Calculated properties

Q: What does HSE06 give for an Ag dopant on a Pb site in galena (lead sulfide)?
A: The shortest Ag–S separation, defect charge -1 is 2.60 Å and the displacement of Ag from the lattice site in charge state -1 is 0.72 Å.